We ran a mean-field microkinetic model on RPBE//rev-vdW-DF2 (worse than guessing on published processes) on AB-type Ir-on-Ir(100) thermal ALD (A = Ir(acac)3, B = NH₃) (doses: 10 Pa for 2 s then 100 Pa for 10 s, with 5 s purges, acac: acetylacetonate) (remark: this model missed its lab check; the model has no sink for the precursor's carbon, so any that stays limits growth; saturation is unsure, as dense layers rebuild the surface; no growth of Ir; that may be false, as this functional puts deposition too far uphill) and found that its net areal density of Ir atoms added per cycle at 100 °C is 0.00 atoms/nm², its net areal density of Ir atoms added per cycle at 200 °C is 0.00 atoms/nm², its net areal density of Ir atoms added per cycle at 300 °C is 0.00 atoms/nm² and its net areal density of Ir atoms added per cycle at 400 °C is 0.00 atoms/nm².